DFT results

According to SevenNet-0 (machine-learned potential), Cu4AlGaO7 (space group P63/mmc) has a C44 of 16.32 GPa, a ν_H of 0.425, an aggregate compressional wave velocity V_P of 5.699 km s⁻¹, a shear sound speed (polycrystalline) of 2.058 km s⁻¹ and a θ_D from the mean sound velocity of 313.1 K.

According to MACE-MPA-0 (machine-learned potential), TiO (space group P-62m) has a C44 of 73.04 GPa, a ν_H of 0.340, an aggregate compressional wave velocity V_P of 7.192 km s⁻¹, a shear sound speed (polycrystalline) of 3.538 km s⁻¹ and a θ_D from the mean sound velocity of 543.6 K. Experiment gives TiO (cubic, Fm-3m) a Debye temperature of 612 K.

At the PBEsol level, Li4IrO4 (space group I4/m) (remark: not the ground state) shows a C44 of 31.36 GPa, a maximum site-projected spin moment of 1.376 Bohr magnetons, a ν_H of 0.319, an aggregate compressional wave velocity V_P of 4.144 km s⁻¹, a shear sound speed (polycrystalline) of 2.136 km s⁻¹ and a θ_D from the mean sound velocity of 327.2 K.

According to PET-OMat-S (machine-learned potential), VMo2Si3C6 (space group P3m1) has a C44 of 46.45 GPa, a ν_H of 0.339, an aggregate compressional wave velocity V_P of 7.831 km s⁻¹, a shear sound speed (polycrystalline) of 3.864 km s⁻¹ and a θ_D from the mean sound velocity of 573.2 K.

At the SevenNet-0 (machine-learned potential) level, MnMoCo6Ga4 (space group I4/mmm) shows a C44 of 78.70 GPa, a ν_H of 0.381, an aggregate compressional wave velocity V_P of 5.155 km s⁻¹, a shear sound speed (polycrystalline) of 2.261 km s⁻¹ and a θ_D from the mean sound velocity of 330.4 K.

At the PET-OMat-S (machine-learned potential) level, Rh4NiAg5 (space group P3m1) shows a C44 of 32.17 GPa, a ν_H of 0.341, an aggregate compressional wave velocity V_P of 4.369 km s⁻¹, a shear sound speed (polycrystalline) of 2.147 km s⁻¹ and a θ_D from the mean sound velocity of 287.6 K.

According to PET-OMAD-S (machine-learned potential), CaSn2S3 (space group I4/mmm) has a C44 of 10.34 GPa, a ν_H of 0.311, an aggregate compressional wave velocity V_P of 4.561 km s⁻¹, a shear sound speed (polycrystalline) of 2.387 km s⁻¹ and a θ_D from the mean sound velocity of 278.0 K.

According to PET-OMat-S (machine-learned potential), PbGa2 (space group I4/mmm) has a C44 of 10.46 GPa, a ν_H of 0.373, an aggregate compressional wave velocity V_P of 2.433 km s⁻¹, a shear sound speed (polycrystalline) of 1.097 km s⁻¹ and a θ_D from the mean sound velocity of 128.3 K.